Computed values

| formula | symmetry | system | functional | remark | formation energy E_f [eV] |
|---|---|---|---|---|---|
| Ru2 V1 Zn1 | Fm-3m | neutral Zn antisite on the vanadium site, 32-atom simulation cell, with respect to the elemental phases | r2SCAN+SOC | - | 1.48 |
| Cd1 F1 Ra1 Sb1 | P4/nmm | neutral Cd antisite on the Sb site, 32-atom simulation cell, with respect to the elemental phases | DFT-r2SCAN | doubtful | 1.82 |
| As4 In7 P3 | R3m | neutral vacancy on the In sublattice (site 4 of 7), 42-atom simulation cell, with respect to the elemental phases | MS-PBEl | doubtful: it includes the strain energy of another functional's geometry | 3.46 |
| Hf2V3Rh | R-3m | neutral V-on-Rh antisite, 24-atom cell, from the pure elements | PET-OMat-S (machine-learned potential) | - | 1.85 |
| Al1 As2 In5 P4 | Pm | neutral P antisite on the As site (next to 2 Al and 2 In), 24-atom simulation cell, with respect to the elemental phases | PET-OMat-S (machine-learned potential) | - | -0.08 |
| Al3 Pt1 Ti2 | Imma | neutral vacancy on the Ti sublattice (next to 10 Al and 2 Ti), 24-atom simulation cell, with respect to the elemental phases | DFT-PBEsol | - | 2.45 |
| Ge4 Mo3 Si2 | C2/m | neutral vacancy on the Mo sublattice (next to 5 Ge and 5 Si), 27-atom simulation cell, with respect to the elemental phases | rMS-RPBEl | doubtful: it includes the strain energy of another functional's geometry | 3.22 |
| Co9 Se8 | I4/mmm | neutral native Co interstitial, cobalt-rich, 34 atoms/cell | SCAN+rVV10 | doubtful: it includes the strain energy of another functional's geometry | 0.94 |
| Ag3 Al6 Ta1 Ti2 | I4mm | neutral Ti antisite on the Ta site, 48-atom simulation cell, with respect to the elemental phases | DFT-PBEsol | - | -0.39 |
| Mn1 Se4 Sn1 | - | neutral vacancy on the Se sublattice (next to 1 Mn and 2 Sn) in a sheet, 36-atom simulation cell, with respect to the elemental phases | DFT-PBEsol | - | 0.82 |
| Fe3 Sn7 | Im-3m | neutral B interstitial defect, iron-rich, 40 atoms/cell | rev-vdW-DF2 | doubtful: it includes the strain energy of another functional's geometry | 1.76 |
| Al1 As3 Ga5 Sb3 | Cm | neutral F interstitial defect, 36-atom simulation cell, with respect to the elemental phases | DFT-r2SCAN | - | -2.69 |
| Bi1 Cu1 Ge1 Y2 | P6_3/mmc | neutral vacancy on the Y sublattice, 30-atom simulation cell, with respect to the elemental phases | r2SCAN+SOC | - | 4.01 |
| K2SnSe3 | P-1 | neutral Se interstitial, 36-atom cell, from the pure elements | SevenNet-0 (machine-learned potential) | - | 0.14 |
| Bi1 Ir1 Sc1 | F-43m | neutral vacancy on the Ir sublattice, 24-atom simulation cell, with respect to the elemental phases | DFT-PBEsol | - | 0.80 |
| La5 Mg4 Sr1 | P4/mmm | neutral vacancy on the Mg sublattice (site 1 of 2), 40-atom simulation cell, with respect to the elemental phases | r2SCAN+SOC | doubtful: it includes the strain energy of another functional's geometry | 1.32 |